formula; case; theory; remark; result
a-HfO₂ with a surface OH coverage of 6.7 per nm²; "dichlorobis(cyclopentadienyl)hafnium adsorbed on a full inhibitor layer of bis(dimethylamino)dimethylsilane (bound by SiMe2(NMe2)2 + H* → SiC4H12N* + C2H7N; 1.7 per nm²), less one molecule per cell,, 1.19 nm² cell, gas at 10 Pa"; transition-state theory on r²SCAN+rVV10; "not checked against measurements; one patch of a glass that a learned potential made; with estimated vibrations"; log10 of the equilibrium fractional coverage by the intact molecule, ignoring reactions (250 °C) -2.0
a-Si₃N₄ with an areal density of 4.3 per nm² for NH₂ and 4.3 per nm² for NH; "Mo(CO)6 adsorbed on a full inhibitor layer of HCOOH (bound by HCOOH + NH2* → CHO2* + NH3; 4.3 per nm²), less one molecule per cell,, 1.16 nm² cell, gas at 10 Pa"; transition-state theory on rev-vdW-DF2//r²SCAN+rVV10; "not checked against measurements; one patch of a glass that a learned potential made; the slab has a lower form; with estimated vibrations"; log10 of the equilibrium fractional coverage by the intact molecule, ignoring reactions (250 °C) -8.1
H-capped silicon (100)-(2×1) surface, one H on each atom of the dimers; aniline adsorbed, 1.18 nm² cell, gas at 10 Pa; transition-state theory on r²SCAN+rVV10; not checked against measurements; log10 of the equilibrium fractional coverage by the intact molecule, ignoring reactions (250 °C) -9.2
amorphous SiO2 with 4.1 OH per nm²; "H2O adsorbed on a full inhibitor layer of acetic acid (bound by AcOH + OH* → C2H3O2* + H2O; 3.4 per nm²), 1.45 nm² cell, gas at 10 Pa"; transition-state theory on rev-vdW-DF2//r²SCAN+rVV10; "r2SCAN+rVV10 missed its lab check on layers' densities and losses; one patch of a glass that a learned potential made; the slab has a lower form"; log10 of the equilibrium fractional coverage by the intact molecule, ignoring reactions (250 °C) -7.0
a-WO₃ surface (4.1 OH nm⁻²) representing the native oxide of tungsten; "MoCl5 adsorbed on a full inhibitor layer of bis(dimethylamino)dimethylsilane (bound by SiMe2(NMe2)2 + 2 H* → SiC4H13N* + C2H7N; 2.0 per nm²), less one molecule per cell,, 1.46 nm² cell, gas at 10 Pa"; transition-state theory on optB88-vdW//r²SCAN+rVV10; "not checked against measurements; one patch of a glass that a learned potential made; with estimated vibrations"; log10 of the equilibrium fractional coverage by the intact molecule, ignoring reactions (400 °C) -0.2
a-Ta₂O₅ with a surface OH coverage of 4.7 per nm²; "H2O adsorbed on a full inhibitor layer of trimethoxy(propyl)silane (bound by Si(nPr)(OMe)3 + H* → SiC5H13O2* + CH4O; 1.6 per nm²), 1.27 nm² cell, gas at 10 Pa"; transition-state theory on optB88-vdW//r²SCAN+rVV10; "r2SCAN+rVV10 missed its lab check on layers' densities and losses; one patch of a glass that a learned potential made; the slab has a lower form"; log10 of the equilibrium fractional coverage by the intact molecule, ignoring reactions (250 °C) -6.5
a-TiO₂ with a surface OH coverage of 4.1 per nm²; "tricarbonyl(trimethylenemethane)ruthenium adsorbed on a full inhibitor layer of acetylacetone (enol) (bound by Hacac + OH* → C5H7O2* + H2O; 2.0 per nm²), 1.46 nm² cell, gas at 10 Pa"; transition-state theory on rev-vdW-DF2//r²SCAN+rVV10; "not checked against measurements; one patch of a glass that a learned potential made; with estimated vibrations"; log10 of the equilibrium fractional coverage by the intact molecule, ignoring reactions (250 °C) -7.7
bare Cu(111); "RuO4 adsorbed on a full inhibitor layer of benzenethiol (bound by PhSH → C6H5S* + ½ H2; 5.4 per nm²), 1.48 nm² cell, gas at 10 Pa"; transition-state theory on rev-vdW-DF2//r²SCAN+rVV10; "not checked against measurements; the adsorbed precursor is ionized, so this holds only at about one per cell; with estimated vibrations"; log10 of the equilibrium fractional coverage by the intact molecule, ignoring reactions (250 °C) -4.5
clean Mo(110); "MoCl5 adsorbed on a full inhibitor layer of (dimethylamino)trimethylsilane (bound by SiMe3(NMe2) → SiC5H14N* + ½ H2; 2.0 per nm²), 1.54 nm² cell, gas at 10 Pa"; transition-state theory on optB88-vdW//r²SCAN+rVV10; "not checked against measurements; the inhibitors move aside, over an unknown barrier; with estimated vibrations"; log10 of the equilibrium fractional coverage by the intact molecule, ignoring reactions (400 °C) 0.0
TiN(100) (clean surface); tricarbonyl(2,3-dimethylbutadiene)ruthenium adsorbed, 1.16 nm² cell, gas at 10 Pa; transition-state theory on optB88-vdW//r²SCAN+rVV10; not checked against measurements; log10 of the equilibrium fractional coverage by the intact molecule, ignoring reactions (250 °C) -2.0
bare Ru(0001); "HfI4 adsorbed on a full inhibitor layer of ethanol (bound by EtOH → C2H5O* + ½ H2; 5.7 per nm²), less one molecule per cell,, 1.57 nm² cell, gas at 10 Pa"; transition-state theory on optB88-vdW//r²SCAN+rVV10; "not checked against measurements; it binds more strongly between the inhibitors; with estimated vibrations"; log10 of the equilibrium fractional coverage by the intact molecule, ignoring reactions (250 °C) -9.0
a-Al₂O₃ with a surface OH coverage of 7.2 per nm²; "MoO2Cl2 adsorbed on a full inhibitor layer of trichloro(propyl)silane (bound by Si(nPr)Cl3 + H* → SiC3H7Cl2* + HCl; 2.7 per nm²), less one molecule per cell,, 1.11 nm² cell, gas at 10 Pa"; transition-state theory on rev-vdW-DF2//r²SCAN+rVV10; "not checked against measurements; one patch of a glass that a learned potential made; the slab has a lower form; with estimated vibrations"; log10 of the equilibrium fractional coverage by the intact molecule, ignoring reactions (400 °C) -7.3
clean Pt(111); "MoO2Cl2 adsorbed on a full inhibitor layer of trimethoxy(propyl)silane (bound by Si(nPr)(OMe)3 → SiC6H15O3* + ½ H2; 1.8 per nm²), 1.67 nm² cell, gas at 10 Pa"; transition-state theory on rev-vdW-DF2//r²SCAN+rVV10; "not checked against measurements; with estimated vibrations"; log10 of the equilibrium fractional coverage by the intact molecule, ignoring reactions (400 °C) -10.1
clean W(110); "HfCl4 adsorbed on a full inhibitor layer of CF3COOH (bound by CF3COOH → C2OF3* + O* + ½ H2; 3.4 per nm²), 1.48 nm² cell, gas at 10 Pa"; transition-state theory on r²SCAN+rVV10; "not checked against measurements; with estimated vibrations"; log10 of the equilibrium fractional coverage by the intact molecule, ignoring reactions (250 °C) -2.6
amorphous MoO3 with 4.1 OH per nm² (a model of molybdenum's native oxide); (cyclopentadienyl)tris(dimethylamido)hafnium adsorbed, 1.46 nm² cell, gas at 10 Pa; transition-state theory on r²SCAN+rVV10; "not checked against measurements; an electron probably moves on adsorption; one patch of a glass that a learned potential made"; log10 of the equilibrium fractional coverage by the intact molecule, ignoring reactions (250 °C) -3.4
OH-covered Cu₂O(100) (5.6 bridging OH per nm²), a model for native Cu oxide; "tricarbonyl(trimethylenemethane)ruthenium adsorbed on a full inhibitor layer of butanethiol (bound by BuSH + OH* → C4H9S* + H2O; 5.6 per nm²), 1.43 nm² cell, gas at 10 Pa"; transition-state theory on optB88-vdW//r²SCAN+rVV10; "not checked against measurements; with estimated vibrations"; log10 of the equilibrium fractional coverage by the intact molecule, ignoring reactions (250 °C) -9.7
Si₀.₅Ge₀.₅(100)-2×1 surface with one chlorine atom bonded to each end of every dimer; methylsilane adsorbed, 1.22 nm² cell, gas at 10 Pa; transition-state theory on ωB97M-V//r²SCAN+rVV10; "not checked against measurements; one random arrangement of the alloy"; log10 of the equilibrium fractional coverage by the intact molecule, ignoring reactions (250 °C) -8.8
a-InGaZnO₄ with a surface OH coverage of 6.9 per nm²; Mo(CO)6 adsorbed, 1.16 nm² cell, gas at 10 Pa; transition-state theory on r²SCAN+rVV10; "not checked against measurements; one patch of a glass that a learned potential made; the slab has a lower form"; log10 of the equilibrium fractional coverage by the intact molecule, ignoring reactions (250 °C) -6.7